an isolated slab with 8 metal-atom layers built from bulk antipolar Pbca Hf0.5Zr0.5O2 in the (201) orientation (indexed on a 10.0 × 5.2 × 5.1 Å cell, Hf and Zr in alternate planes, with 3 H2O taken up on each face per 75 Å² cell) was studied in r²SCAN+rVV10 (remark: this method missed its lab check), where its E_surf (mean of both faces, relative to the crystal and free H2O at 0 K) equals 0.7 J/m² and its adsorption energy per H2O relative to the bare film (negative if favorable) equals -1.861 eV.